DFT results

[DFT-r2SCAN] Rb₂GeF₄Br₂ [I4/mmm], (100) biaxial strain, ε∥ = +2.25%, ε⊥ = 0: computed E_gap = 4.5 eV